Relaxed structures from a DFT study of the aqueous equilibrium [Sr(C6H6O7)(H2O)6] ⇌ [Sr(C6H5O7)(H2O)5]⁻ + H2O + H⁺; ligand, in any protonation state: citrate

They can include metastable forms and fragments. Learned potentials proposed many of the starting structures.

A dissolved species (6 C, 20 H, 14 O and 1 Sr atoms, singlet), relaxed in B3LYP-D4 in a continuum of water:
41
pbc="F F F"
Sr -0.941 0.165 1.666
O 0.121 -1.401 -1.955
C 1.207 -0.515 -2.257
C 0.616 0.917 -2.255
C 1.568 2.087 -2.133
O 2.615 2.114 -2.926
O 1.352 3.013 -1.352
C 2.372 -0.774 -1.276
C 2.063 -0.582 0.207
O 1.279 0.353 0.535
O 2.621 -1.354 1.035
C 1.722 -0.872 -3.679
O 1.305 -1.933 -4.187
O 2.536 -0.059 -4.215
H 0.057 1.061 -3.195
H -0.096 1.004 -1.436
H 2.736 -1.799 -1.434
H 3.211 -0.102 -1.517
O -3.264 1.371 1.923
O -0.815 1.509 3.894
O -0.576 2.604 0.704
O -2.189 -0.11 -0.685
O -0.511 -2.299 0.628
O -2.406 -1.521 3.029
O 0.936 -0.982 3.176
H -0.253 -2.151 -0.308
H -1.603 -0.605 -1.291
H 0.761 -1.822 3.625
H -1.493 2.131 4.2
H -3.898 1.409 1.191
H -2.282 -2.48 2.963
H -1.303 3.227 0.558
H 0.125 -2.062 -2.679
H -3.36 -1.398 3.15
H -3.808 1.341 2.725
H -3.024 -0.603 -0.683
H -1.306 -2.849 0.583
H -0.429 1.134 4.7
H 0.065 2.771 -0.024
H 1.635 -1.184 2.499
H 2.653 1.25 -3.502

A dissolved species (6 C, 18 H, 13 O and 1 Sr atoms, singlet), relaxed in B3LYP-D4 in a continuum of water:
38
pbc="F F F"
Sr -1.145 -1.315 0.8
O 2.739 1.153 -1.877
C 1.748 1.709 -1.007
C 1.88 3.246 -1.061
C 2.184 3.865 -2.419
O 3.053 4.722 -2.545
O 1.463 3.487 -3.452
C 1.991 1.243 0.439
C 1.957 -0.273 0.596
O 1.307 -0.777 1.552
O 2.585 -0.965 -0.268
C 0.346 1.233 -1.516
O -0.308 0.414 -0.832
O -0.05 1.686 -2.633
H 2.69 3.556 -0.389
H 0.95 3.707 -0.688
H 2.995 1.588 0.736
H 1.26 1.706 1.113
O -1.29 0.345 2.804
O -3.304 -2.053 2.151
O -0.447 -3.311 2.327
O -3.15 0.278 0.14
O 0.489 -2.638 -0.847
O -2.531 -2.902 -0.744
H -0.555 0.444 3.428
H -1.028 -4.034 2.605
H 0.634 -3.584 -0.698
H -3.123 0.723 -0.721
H -3.735 -2.897 1.946
H -2.149 -3.194 -1.586
H 2.88 0.233 -1.548
H -2.088 0.556 3.312
H -3.476 -2.784 -0.922
H 0.446 -3.688 2.321
H -4.072 0.001 0.253
H 1.37 -2.212 -0.71
H -3.315 -2 3.119
H 0.798 2.73 -3.176

A dissolved species (6 C, 20 H, 14 O and 1 Sr atoms, singlet), relaxed in B3LYP-D4 in a continuum of water:
41
pbc="F F F"
Sr -1.088 0.124 1.762
O 0.042 -1.203 -1.94
C 1.239 -0.51 -2.321
C 0.853 0.969 -2.587
C 1.969 1.997 -2.644
O 3.023 1.727 -3.389
O 1.885 3.069 -2.055
C 2.314 -0.715 -1.237
C 1.968 -0.263 0.183
O 0.987 0.507 0.37
O 2.705 -0.702 1.111
C 1.741 -1.18 -3.634
O 2.701 -0.619 -4.245
O 1.16 -2.225 -3.992
H 0.318 1.024 -3.55
H 0.163 1.293 -1.804
H 2.563 -1.786 -1.191
H 3.244 -0.201 -1.526
O -3.595 0.918 1.866
O -1.529 1.182 4.132
O -0.844 2.693 1.265
O -2.068 0.149 -0.699
O -0.443 -2.203 0.651
O -2.149 -1.817 3.164
O 1.03 -0.453 3.229
H -0.237 -2.018 -0.291
H -1.429 -0.316 -1.283
H 1.746 -0.574 2.548
H -1.997 2.026 4.226
H -4.151 0.936 1.071
H -2.335 -2.69 2.786
H -0.313 2.919 0.485
H -0.05 -1.917 -2.609
H -2.848 -1.672 3.82
H -4.196 0.672 2.586
H -2.929 -0.252 -0.89
H -1.066 -2.944 0.638
H -0.793 1.235 4.761
H -1.601 3.299 1.238
H 1.051 -1.25 3.779
H 2.96 0.77 -3.785

A dissolved species (6 C, 20 H, 14 O and 1 Sr atoms, singlet), relaxed in B3LYP-D4 in a continuum of water:
41
pbc="F F F"
Sr -0.977 0.163 1.766
O -0.032 -1.188 -1.948
C 1.163 -0.494 -2.331
C 0.797 1.008 -2.462
C 1.929 2.019 -2.494
O 2.943 1.789 -3.305
O 1.892 3.044 -1.822
C 2.284 -0.812 -1.322
C 2.001 -0.487 0.145
O 1.142 0.394 0.427
O 2.663 -1.125 1.012
C 1.589 -1.07 -3.714
O 0.978 -2.081 -4.117
O 2.526 -0.476 -4.328
H 0.219 1.147 -3.392
H 0.153 1.283 -1.625
H 2.524 -1.883 -1.391
H 3.204 -0.274 -1.601
O -3.35 1.296 2.016
O -1.045 1.304 4.117
O -0.598 2.684 1.101
O -2.095 0.196 -0.64
O -0.572 -2.224 0.623
O -2.324 -1.63 3.112
O 1.039 -0.831 3.173
H -0.351 -2.036 -0.315
H -1.49 -0.283 -1.248
H 0.94 -1.671 3.644
H -1.824 1.776 4.449
H -3.882 1.44 1.218
H -2.515 -2.514 2.762
H -0.054 2.821 0.309
H -0.159 -1.863 -2.651
H -3.061 -1.429 3.708
H -3.984 0.991 2.683
H -2.961 -0.218 -0.763
H -1.308 -2.853 0.588
H -0.641 0.9 4.9
H -1.334 3.308 1.012
H 1.73 -0.991 2.476
H 2.838 0.869 -3.772

A dissolved species with 12 outer waters (6 C, 44 H, 26 O and 1 Sr atoms, singlet), relaxed in B3LYP-D4 in a continuum of water:
77
pbc="F F F"
Sr -0.367 0.264 0.984
O 0.604 -1.007 -2.79
C 1.776 -0.202 -2.96
C 1.32 1.273 -2.808
C 2.372 2.329 -2.539
O 3.455 2.327 -3.283
O 2.209 3.196 -1.682
C 2.881 -0.684 -1.994
C 2.623 -0.536 -0.499
O 1.921 0.435 -0.097
O 3.166 -1.365 0.284
C 2.307 -0.444 -4.4
O 1.807 -1.405 -5.031
O 3.206 0.334 -4.828
H 0.805 1.572 -3.736
H 0.594 1.333 -1.998
H 3.097 -1.738 -2.217
H 3.81 -0.126 -2.194
O -2.72 1.565 1.088
O -0.77 1.246 3.413
O 0.238 2.714 0.354
O -1.653 0.175 -1.406
O -0.077 -2.044 -0.294
O -1.859 -1.672 2.064
O 1.48 -1.029 2.465
H 0.241 -1.893 -1.206
H -1.072 -0.266 -2.058
H 1.129 -1.901 2.75
H -1.056 2.182 3.396
H -2.925 1.98 0.222
H -2.487 -1.87 1.337
H -0.39 3.465 0.265
H 0.579 -1.593 -3.575
H -2.398 -1.308 2.802
H -3.519 1.043 1.329
H -2.368 -0.46 -1.183
H 0.255 -2.925 -0.021
H 0.05 1.193 3.963
H 0.921 2.865 -0.33
H 2.182 -1.212 1.794
H 3.434 1.538 -3.952
O -1.699 4.709 0.116
H -1.987 4.522 1.034
H -2.208 4.087 -0.444
O 0.05 -3.349 3
H -0.17 -3.745 3.856
H -0.75 -2.838 2.712
O -2.163 3.626 2.722
H -2.897 3.886 3.299
H -2.506 2.872 2.175
O -2.815 2.644 -1.485
H -2.368 1.782 -1.666
H -3.64 2.629 -1.993
O 3.391 -4.051 -0.263
H 3.385 -3.073 -0.14
H 2.507 -4.322 0.062
O 1.673 0.76 4.519
H 1.745 0.053 3.831
H 1.713 0.296 5.369
O -4.799 -0.029 1.928
H -4.356 -0.113 2.803
H -5.656 0.39 2.094
O -3.579 -1.476 -0.149
H -4.186 -0.99 0.451
H -4.117 -2.169 -0.56
O 0.776 -4.527 0.67
H 0.519 -4.267 1.589
H 0.217 -5.285 0.441
O -3.035 -0.189 4.054
H -3.085 -0.472 4.979
H -2.226 0.375 3.974
O 2.787 -1.917 -7.554
H 2.433 -1.734 -6.649
H 2.271 -2.674 -7.871
O 3.571 2.471 0.878
H 3.422 3.057 0.118
H 2.985 1.712 0.67

A dissolved species with 12 outer waters (6 C, 42 H, 25 O and 1 Sr atoms, singlet), relaxed in B3LYP-D4 in a continuum of water:
74
pbc="F F F"
Sr -0.657 -0.821 -0.079
O 3.686 1.461 -2.235
C 2.707 2.037 -1.367
C 2.989 3.55 -1.265
C 3.414 4.255 -2.542
O 4.392 5.003 -2.554
O 2.695 4.087 -3.625
C 2.806 1.425 0.041
C 2.596 -0.082 0.064
O 1.853 -0.584 0.958
O 3.183 -0.774 -0.823
C 1.298 1.75 -1.978
O 0.562 0.906 -1.434
O 0.971 2.381 -3.037
H 3.791 3.712 -0.535
H 2.088 4.062 -0.888
H 3.821 1.623 0.422
H 2.09 1.913 0.712
O -0.965 1.494 1.23
O -2.566 -0.988 1.743
O 0.301 -2.814 1.415
O -2.606 0.184 -1.52
O 0.808 -1.999 -1.929
O -1.908 -3.092 -0.765
H -0.317 1.426 1.979
H -0.117 -3.111 2.257
H 0.854 -2.958 -1.75
H -2.346 0.974 -2.053
H -2.937 -1.898 1.783
H -1.232 -3.753 -1.005
H 3.713 0.504 -2.001
H -1.835 1.53 1.656
H -2.457 -2.924 -1.571
H 1.141 -2.374 1.637
H -3.306 0.491 -0.893
H 1.715 -1.67 -1.77
H -2.159 -0.838 2.633
H 1.936 3.397 -3.453
O -3.338 -2.103 -2.854
H -3.179 -1.21 -2.459
H -4.3 -2.223 -2.837
O -1.763 2.418 -2.893
H -0.799 2.381 -3.112
H -2.205 2.796 -3.668
O 5.021 6.407 -4.875
H 4.419 6.1 -5.569
H 4.764 5.886 -4.08
O 0.859 0.801 3.124
H 0.243 0.147 3.527
H 1.327 0.308 2.409
O 0.664 -4.515 -0.666
H 0.538 -4.077 0.212
H 0.671 -5.47 -0.507
O -1.218 -3.602 3.544
H -1.983 -3.779 2.945
H -1.046 -4.427 4.021
O -3.146 -3.682 1.586
H -4.004 -4.123 1.502
H -2.767 -3.616 0.673
O -1.16 -0.87 4.084
H -1.121 -1.85 4.107
H -1.576 -0.582 4.929
O -1.196 3.766 -0.425
H -1.456 3.374 -1.283
H -1.042 2.991 0.156
O -4.257 0.823 0.576
H -5.171 0.501 0.568
H -3.753 0.168 1.118
O 3.488 -3.527 -0.382
H 3.358 -2.559 -0.505
H 2.602 -3.909 -0.518
O -2.271 0.096 6.417
H -3.238 0.033 6.458
H -1.964 -0.353 7.22
